HSE06+D3(BJ) gives monoclinic Ti2Pt2S3Se5 (space group Pm, monoclinic) (uniaxially strained by +2.25% along [001], zero transverse strain) (remark: doubtful) a computed minimum vertical band gap of 0.242 eV.

r²SCAN+rVV10 gives monoclinic SnGeSeTe (space group P2_1/m, monoclinic) (+2% strain applied along the [010] axis) a strain energy of 1.694 meV/atom and an applied uniaxial stress (σ > 0 for tension) of 0.975 GPa.